Simulation summary

compound  symmetry  system  method  result  measured
O₄SiVZn  Imma  -  r2SCAN meta-GGA  crystal density 5.05 g/cm3; energy relative to competing phases 108 meV/atom; E_coh 5.55 eV atom⁻¹  -
Co₃F₁₄Rb₃  C2/m  -  r²SCAN+U  crystal density 3.28 g/cm3; energy relative to competing phases 52 meV/atom  -
spinel CoCr2O4  Fd-3m  -  r²SCAN+rVV10  crystal density 5.29 g/cm3; energy relative to competing phases -34 meV/atom; E_coh 5.58 eV atom⁻¹  density 5.14 g/cm³ (298 K)
LiRhPb6  R-3  -  r2SCAN meta-GGA  crystal density 10.06 g/cm3; energy relative to competing phases 84 meV/atom; E_coh 3.06 eV atom⁻¹; electronic DOS g(E_F) 0.44 per eV per atom  -
HfS₂Se₄Zr₂  P3̄m1  -  r²SCAN+rVV10  crystal density 5.58 g/cm3; energy relative to competing phases 10 meV/atom; E_coh 5.59 eV atom⁻¹  -
Al₄Lu₃Pd₂  P6̄2m  -  r2SCAN meta-GGA  crystal density 8.08 g/cm3; E_coh 4.68 eV atom⁻¹; electronic DOS g(E_F) 0.385 per eV per atom  -
Au₂Gd₃In  P3̄m1  -  r2SCAN meta-GGA  crystal density 10.98 g/cm3; energy relative to competing phases 50 meV/atom; E_coh 4.29 eV atom⁻¹; electronic DOS g(E_F) 0.58 per eV per atom  -
cristobalite-type boron orthophosphate  -  -  DFT (PBE)  crystal density 2.66 g/cm3; E_coh 5.98 eV atom⁻¹  density 2.81 g/cm³
HfSe₃Te₂  Cmcm  -  r2SCAN meta-GGA  crystal density 5.99 g/cm3; energy relative to competing phases 55 meV/atom; E_coh 3.81 eV atom⁻¹; electronic DOS g(E_F) 0.06 per eV per atom  -
ZrPH  P-6m2  -  r²SCAN+rVV10  crystal density 5.30 g/cm3; energy relative to competing phases -139 meV/atom; E_coh 5.14 eV atom⁻¹  -
Ba3NiCmO6  R-3c  -  r2SCAN meta-GGA  crystal density 7.61 g/cm3; E_coh 5.49 eV atom⁻¹; electronic DOS g(E_F) 0.505 per eV per atom  -
C15 Ir₂U  -  -  DFT (PBE)  crystal density 19.39 g/cm3; energy relative to competing phases 42 meV/atom; E_coh 7.54 eV atom⁻¹; electronic DOS g(E_F) 1.52 per eV per atom  density 19.62 g/cm³ (MgCu2 type (C15), 293 K, X-ray powder diffraction)
Hf₃RuSn₃Zr₂  P6₃/mcm  -  r2SCAN meta-GGA  crystal density 10.22 g/cm3; E_coh 5.69 eV atom⁻¹; electronic DOS g(E_F) 0.659 per eV per atom  -
N₇Na₇Re₂  P1̄  spin polarisation off  r2SCAN meta-GGA  crystal density 3.69 g/cm3; E_coh 3.86 eV atom⁻¹  -
BiMgTl  Cmcm  -  r²SCAN+rVV10  crystal density 8.36 g/cm3; energy relative to competing phases 8 meV/atom; E_coh 2.43 eV atom⁻¹; electronic DOS g(E_F) 0.05 per eV per atom  -
PdSnTh  F4̄3m  -  r2SCAN meta-GGA  crystal density 9.75 g/cm3; energy relative to competing phases -116 meV/atom; E_coh 5.39 eV atom⁻¹  -
CrF₆V  R3̄  -  r²SCAN+rVV10  crystal density 3.91 g/cm3; energy relative to competing phases -1 meV/atom; E_coh 4.97 eV atom⁻¹  -
EuLuN2  P4/mmm  -  r2SCAN meta-GGA  crystal density 10.10 g/cm3; energy relative to competing phases 72 meV/atom; E_coh 5.53 eV atom⁻¹; electronic DOS g(E_F) 0.82 per eV per atom  -
ScMgAlC2  P3m1  -  r2SCAN meta-GGA  crystal density 3.11 g/cm3; E_coh 5.20 eV atom⁻¹  -
Mn₂O₅Sr₂  Pbam  -  r²SCAN+U  crystal density 5.35 g/cm3; energy relative to competing phases -20 meV/atom  -
BO₄W  I4₁/a  -  r2SCAN meta-GGA  crystal density 9.06 g/cm3; energy relative to competing phases 291 meV/atom; E_coh 6.33 eV atom⁻¹  -
K4VP2I2  P42/m  -  r2SCAN meta-GGA  crystal density 2.24 g/cm3; energy relative to competing phases 50 meV/atom; E_coh 3.00 eV atom⁻¹  -
Ce₂Mg₁₅Ni₂  Cmmm  -  r2SCAN meta-GGA  crystal density 2.96 g/cm3; energy relative to competing phases 30 meV/atom; E_coh 2.32 eV atom⁻¹; electronic DOS g(E_F) 0.62 per eV per atom  -
niobium gallium carbide MAX phase  -  -  r2SCAN meta-GGA  crystal density 7.69 g/cm3; energy relative to competing phases -18 meV/atom; E_coh 6.43 eV atom⁻¹; electronic DOS g(E_F) 0.43 per eV per atom  density 7.73 g/cm³
F₆LiRb₂Y  Fm3̄m  -  DFT (PBE)  crystal density 3.84 g/cm3; energy relative to competing phases 24 meV/atom; E_coh 4.76 eV atom⁻¹  -
Rb2CuFeF6  I4/mmm  -  r²SCAN+U  crystal density 4.65 g/cm3; energy relative to competing phases 25 meV/atom  -
La₂NiO₆V  P1̄  -  r²SCAN+U  crystal density 6.74 g/cm3; energy relative to competing phases 4 meV/atom  -